Computed values

We ran PBEsol on a freestanding sheet of Y2Sb4Te9 (at the lattice parameters of Bi2Sb4Te9) and found that its calculated minimum direct band gap is 0.988 eV.
When SnPBr in P3m1 (at the lattice parameters of SnAsBr) is calculated with HSE06, the calculated minimum direct band gap is 1.707 eV.
When GaB3N2P2 in Pmm2 (at the lattice parameters of GaB3N2As2) is calculated with LDA, the calculated minimum direct band gap is 1.225 eV.
When Mg2SSe in P3m1 (at p = 1 GPa) is calculated with GW (G0W0@PBE), the calculated minimum direct band gap is 4.270 eV.